Calculated properties

Within transition-state theory on HSE06-D3(BJ)//r²SCAN+rVV10, the reaction In-O-H* + SiCl4 → In-O-SiCl3* + HCl (next cycle's ligand exchange; following O-H* + InMe3 → O-InMe2* + CH4 and then O-InMe2* + H2O → O-InMe(OH)* + CH4 and then O-InMe(OH)* + H2O → O-In(OH)2* + CH4; the grafted In is bonded to one O and one OH of the surface) on (101)-oriented alpha-cristobalite SiO2 with a silanol number of 4.9 OH/nm2 (all single silanols) (1.63 nm² supercell) (remark: r2SCAN+rVV10 missed its lab check on barriers; a lower path may exist; other bonds change too; the starting surface has a lower form) is found to have a log_10 r for barrier crossing from the gas phase (r in s⁻¹ per unoccupied site, p = 1 Torr, T = 100 °C) of 1.9, a log_10 r for barrier crossing from the gas phase (r in s⁻¹ per unoccupied site, p = 1 Torr, T = 200 °C) of 1.7, a log_10 r for barrier crossing from the gas phase (r in s⁻¹ per unoccupied site, p = 1 Torr, T = 300 °C) of 1.5, a log_10 r for barrier crossing from the gas phase (r in s⁻¹ per unoccupied site, p = 1 Torr, T = 400 °C) of 1.5, a log10 of the rate constant of crossing the barrier from an intermediate in s⁻¹, 100 °C of -2.6 and a log10 of the rate constant of crossing the barrier from an intermediate in s⁻¹, 200 °C of 0.5.

gaseous CoH(iPr-amd)⁺ (quintet, cation of: (N,N'-diisopropylacetamidinato)hydridocobalt) was studied in ωB97X-D3(BJ) (remark: a ground state's spin is unsure), where its Co(center)–H(ligand) distance equals 1.548 Å, its Co(center)–N(ligand) distance equals 2.054 Å, its θ(H–Co–N) equals 140 ° and its ∠N–Co–N equals 64 °.